Formula & Space group & Case & Theory & Remark & Result \\
\hline
alpha-Al2O3 & R-3c & Hf on Al's site, in its lowest form at each charge & HSE06 hybrid DFT & the supercell may bias an open shell's anisotropy; not checked against measurements & (+1/0) charge transition level above the VBM at -1.5% hydrostatic volume change 6.810 eV; (+1/0) charge transition level above the VBM at +1.5% hydrostatic volume change 6.762 eV; Fermi level above E_V at which the stable charge state changes between +1 and 0, with -2% biaxial strain in the (001) plane 6.897 eV; Fermi level above E_V at which the stable charge state changes between +1 and 0, with +2% biaxial strain in the (001) plane 6.438 eV; ε(+1/0) − E_VBM under [100] uniaxial stress at -1% strain 6.785 eV; ε(+1/0) − E_VBM under [100] uniaxial stress at +1% strain 6.723 eV \\
silicon (Si) & - & magnesium interstitial defect (Mg_i), lowest-energy configuration for each charge state & HSE06 hybrid DFT & unreliable, as a carrier is only weakly bound; a charge isn't stable at this strain & (+1/0) charge transition level above the VBM at -1.5% hydrostatic volume change 1.124 eV; Fermi level above E_V at which the stable charge state changes between +1 and 0, with -2% biaxial strain in the (001) plane 0.944 eV; Fermi level above E_V at which the stable charge state changes between +1 and 0, with +2% biaxial strain in the (001) plane 0.885 eV; ε(+1/0) − E_VBM under [110] uniaxial stress at -1% strain 1.049 eV; ε(+1/0) − E_VBM under [110] uniaxial stress at +1% strain 1.065 eV \\
IGZO (InGaZnO4) & P2/m & fluorine–lithium complex (F_i–Li_Zn), cation-ordered phase, lowest-total-energy configuration at each defect charge & HSE06 hybrid DFT & the pair may not be bound; the supercell may bias an open shell's anisotropy; not checked against measurements & (-1/-2) charge transition level above the VBM at -1.5% hydrostatic volume change 1.504 eV; (-1/-2) charge transition level above the VBM at +1.5% hydrostatic volume change 1.552 eV; Fermi level above E_V at which the stable charge state changes between -1 and -2, with -2% biaxial strain in the (001) plane 1.562 eV; Fermi level above E_V at which the stable charge state changes between -1 and -2, with +2% biaxial strain in the (001) plane 1.428 eV; ε(-1/-2) − E_VBM under [100] uniaxial stress at -1% strain 1.527 eV; ε(-1/-2) − E_VBM under [100] uniaxial stress at +1% strain 1.536 eV \\
3C-SiC & F-43m & vacancy of Si, in its lowest form at each charge & HSE06 hybrid DFT & the spin is unsure; not checked against measurements & (0/-1) charge transition level above the VBM at -1.5% hydrostatic volume change 1.355 eV; (0/-1) charge transition level above the VBM at +1.5% hydrostatic volume change 1.406 eV; E_v-referenced 0/-1 charge-state transition energy at -2% biaxial strain in the (001) plane, most favourable orientation 1.292 eV; E_v-referenced 0/-1 charge-state transition energy at +2% biaxial strain in the (001) plane, most favourable orientation 1.317 eV; defect level E(0/-1) − E_v in the most stable orientation, uniaxially stressed along [110] to -1% strain 1.308 eV; defect level E(0/-1) − E_v in the most stable orientation, uniaxially stressed along [110] to +1% strain 1.365 eV \\
magnesium oxide (MgO) & - & germanium incorporated on the magnesium sublattice (GeMg), lowest-energy configuration for each charge state & HSE06 hybrid DFT & not checked against measurements & (+2/0) charge transition level above the VBM at -1.5% hydrostatic volume change 4.167 eV; (+2/0) charge transition level above the VBM at +1.5% hydrostatic volume change 4.038 eV; Fermi level above E_V at which the stable charge state changes between +2 and 0, with -2% biaxial strain in the (001) plane 4.186 eV; Fermi level above E_V at which the stable charge state changes between +2 and 0, with +2% biaxial strain in the (001) plane 3.975 eV; ε(+2/0) − E_VBM under [110] uniaxial stress at -1% strain 4.097 eV; ε(+2/0) − E_VBM under [110] uniaxial stress at +1% strain 4.028 eV \\
hexagonal lanthanum oxide & - & yttrium incorporated on the lanthanum sublattice (YLa), lowest-energy configuration for each charge state & HSE06 hybrid DFT & the supercell may bias an open shell's anisotropy; not checked against measurements & (0/-1) charge transition level above the VBM at -1.5% hydrostatic volume change 5.174 eV; (0/-1) charge transition level above the VBM at +1.5% hydrostatic volume change 5.093 eV; Fermi level above E_V at which the stable charge state changes between 0 and -1, with -2% biaxial strain in the (001) plane 5.234 eV; Fermi level above E_V at which the stable charge state changes between 0 and -1, with +2% biaxial strain in the (001) plane 4.927 eV; defect level E(0/-1) − E_v in the most stable orientation, uniaxially stressed along [100] to -1% strain 5.109 eV; defect level E(0/-1) − E_v in the most stable orientation, uniaxially stressed along [100] to +1% strain 5.097 eV \\
zircon-type hafnium silicate & - & titanium incorporated on the hafnium sublattice (TiHf), lowest-energy configuration for each charge state & HSE06 hybrid DFT & the supercell may bias an open shell's anisotropy; not checked against measurements & (-1/-2) charge transition level above the VBM at -1.5% hydrostatic volume change 6.525 eV; (-1/-2) charge transition level above the VBM at +1.5% hydrostatic volume change 6.203 eV; Fermi level above E_V at which the stable charge state changes between -1 and -2, with -2% biaxial strain in the (001) plane 6.584 eV; Fermi level above E_V at which the stable charge state changes between -1 and -2, with +2% biaxial strain in the (001) plane 6.141 eV; defect level E(-1/-2) − E_v in the most stable orientation, uniaxially stressed along [100] to -1% strain 6.400 eV; defect level E(-1/-2) − E_v in the most stable orientation, uniaxially stressed along [100] to +1% strain 6.297 eV \\
c-indium oxide & - & fluorine interstitial defect (F_i), lowest-energy configuration for each charge state & HSE06 hybrid DFT & the same atoms are lower as another defect; the supercell may bias an open shell's anisotropy; not checked against measurements & (+1/0) charge transition level above the VBM at -1.5% hydrostatic volume change 0.240 eV; (+1/0) charge transition level above the VBM at +1.5% hydrostatic volume change 0.286 eV; E_v-referenced +1/0 charge-state transition energy at -2% biaxial strain in the (001) plane, most favourable orientation 0.297 eV; E_v-referenced +1/0 charge-state transition energy at +2% biaxial strain in the (001) plane, most favourable orientation 0.363 eV; defect level E(+1/0) − E_v in the most stable orientation, uniaxially stressed along [110] to -1% strain 0.268 eV; defect level E(+1/0) − E_v in the most stable orientation, uniaxially stressed along [110] to +1% strain 0.261 eV \\